DFT results

| compound | space group | system | functional | remark | result | experimental value |
|---|---|---|---|---|---|---|
| GaAl2As3 | P3m1, #156 | (11-20) surface, 4.0 Å film | PET-MAD-S 1.6 (machine-learned potential) | - | surface energy 0.6 J/m² | - |
| ordered Hf0.5Zr0.5S2 | P2/m, #10 | sheet, 3 layers | HSE06@PBE | - | computed min. direct gap 1.963 eV | - |
| ordered ZrSe0.5Te1.5 | P3m1, #156 | neutral interstitial Se, 24-atom cell | DFT-LDA | - | density of states N(E) averaged over approximately E_F ± 0.4 eV 0.457 states/eV per atom | - |
| ZrTiSi2 | Pmn21 | - | DFT (PBEsol) | doubtful: it includes the strain energy of another functional's geometry | formation energy per atom -0.9 eV atom⁻¹ | - |
| Ta3Fe | Fm-3m | - | DFT (PBEsol) | - | computed bandgap energy 0.0 eV | - |
| Cs2SeBr6 | Fm-3m | - | DFT-LDA | doubtful: it includes the strain energy of another functional's geometry | formation energy per atom -1.3 eV atom⁻¹ | - |
| ordered MoAs0.5P0.5 | Pmc2_1, #26 | - | DFT (PBE) | - | lowest zone-centre optic mode frequency (negative when imaginary) 135.3 1/cm | - |
| ordered Hf0.5Zr0.5S1.25Se0.75 | Cm, #8 | sheet, 2 layers | r2SCAN meta-GGA | - | m_h* (harmonic average over directions) 0.222 m_e | - |
| alpha-SnO | P4/nmm | Cu substituting for Sn, under -0.75% of biaxial strain in the (001) plane, 1 in 16 | PBE+D3(BJ) | - | a-axis length 3.808 Å; length of lattice vector c 4.773 Å; mean dopant–neighbour distance over the 4 closest atoms 1.971 Å; relative change in volume per atom -0.143 % | - |
| BeBr2 | Ibam | neutral Xe interstitial, 30-atom cell, Be-rich | rev-vdW-DF2 | - | formation enthalpy 2.2 eV | - |
| SiO2 | P2_1, #4 | (100) surface, 8.7 Å film | DFT (PBEsol) | - | ionization potential 8.3 eV | SiO2 (amorphous): ionisation energy 9.4 eV |
| ordered In0.75Ga0.25P0.25Sb0.75 | Pmm2, #25 | - | PET-OMAD-S (machine-learned potential) | - | bulk modulus 48 GPa | - |
| C3GeSi6 | Cm, #8 | - | DFT (PBEsol) | doubtful | density of states N(E) averaged over approximately E_F ± 0.4 eV 0.180 states/eV per atom | - |
| SrCaTi2O6 | Fm-3m | - | HSEsol | doubtful: it includes the strain energy of another functional's geometry | formation energy referenced to the Pm-3m phases of SrTiO3 and CaTiO3 2.337 meV atom⁻¹ | - |
| ordered Ge0.5Sn1.5SiN4 | Pm, #6 | - | DFT (PBE) | - | mean interatomic distance between silicon and its 4 nearest neighbouring atoms 1.781 Å; mean interatomic distance between tin and its 4 nearest neighbouring atoms 2.030 Å | - |
| ordered In0.5Ga0.5P0.5Sb0.5 | R3m, #160 | (11-20) surface, 4.2 Å film | DFT (PBEsol) | - | computed min. direct gap 1.565 eV | - |